Computed values

(100) NiCo2Ir surface [P21/m], 5.1 Å thick film | DFT-PBE | work function 4.76 eV
TiSi2 [C2/c], Al substituting for Si (12-fold site), 1 in 20 | SevenNet-0 (machine-learned potential) | substitution energy 0.33 eV
(100) TiWO4 surface [I-4m2], 7.7 Å thick film | DFT-r2SCAN | work function 3.83 eV
Ir, (111) film, about 11 Å thick | DFT-r2SCAN | work function 5.55 eV